Simulation summary

Task: estimate the rev-vdW-DF2 result for CH4 adsorbed on the Si/Ti-terminated Ti5Si3(0001) surface (remark: the program warned about an electronic state).
Answer: maximum C-H bond length within the adsorbate 1.11 angstrom